Mn2 Pd3 (0 1 1) surface in #65 by DFT-r2SCAN → workfunction 4.19 eV
Al4 Ge2 Pd1 Tb2 (0 0 1) surface in #139 by DFT-r2SCAN → workfunction 2.79 eV
Ag2 Sr1 (0 1 1) surface in #74 by DFT-r2SCAN → workfunction 2.61 eV
Au6 Cu5 (0 0 1) surface in #139 by DFT-r2SCAN → workfunction 4.94 eV